Computed values

We ran PBEsol on rhombohedral ordered Ge0.2Si0.8C in R3m and found that its ΔHf is 0.52 eV per atom. We ran rSCAN on TaWCo6 in P-6m2 (remark: doubtful: it includes the strain energy of another functional's geometry) and found that its ΔHf is 0.01 eV per atom.